SiC (P6cc); HSE06; E_f 0.0 eV atom⁻¹ [lab value: SiC (phase not stated): formation enthalpy = -65.29 kJ/mol (298.15 K)]
Ni5Ta4O15 (P-3); HSE06; calculated minimum vertical gap between the valence and conduction bands 4.69 eV; ρ_calc 8.11 g/cc; decomposition energy (negative if stable) 26 meV atom⁻¹